Crystal; System; Method; Remark; ΔE vs. O(ads) [eV]
interstitial oxygen just below the ruthenium (10-10) surface; the most weakly bound atom of an adsorbed layer of 4.3 O atoms/nm² (3 per cell), with the others left on the surface, most stable site 2.15 to 4.3 Å deep; r2SCAN+rVV10 on rescaled rev-vdW-DF2 geometries; the same calculation in rev-vdW-DF2 missed its lab check on pure metals; 3.88
O absorbed interstitially below the stepped Rh(211) surface; the most weakly bound atom of an adsorbed layer of 9.9 O atoms/nm² (7 per cell), with the others left on the surface, most stable site up to 2.15 Å deep; BEEF-vdW on rescaled rev-vdW-DF2 geometries; "the same calculation in rev-vdW-DF2 missed its lab check on pure metals; metastable, as a structure with another adatom moved lies lower"; 1.17
interstitial O in the subsurface of Al/Ru-terminated RuAl(110); the most weakly bound atom of an adsorbed layer of 5.3 O atoms/nm² (4 per cell), with the others left on the surface, most stable site up to 2.15 Å deep; RPBE on rescaled rev-vdW-DF2 geometries; the same calculation in rev-vdW-DF2 missed its lab check on pure metals; 1.73
O at a subsurface interstitial site of the N-terminated ε-phase TaN(10-11) surface; the most weakly bound atom of an adsorbed layer of 4.8 O atoms/nm² (4 per cell), with the others left on the surface, most stable site 2.15 to 4.3 Å deep; r2SCAN+rVV10 on rescaled rev-vdW-DF2 geometries; the same calculation in rev-vdW-DF2 missed its lab check on pure metals; 1.21
interstitial oxygen just below the tungsten (110) surface; the most weakly bound atom of an adsorbed layer of 5.3 O atoms/nm² (3 per cell), with the others left on the surface, most stable site up to 2.15 Å deep; RPBE on rescaled rev-vdW-DF2 geometries; "the same calculation in rev-vdW-DF2 missed its lab check on pure metals; metastable, as a structure with another adatom moved lies lower"; 4.26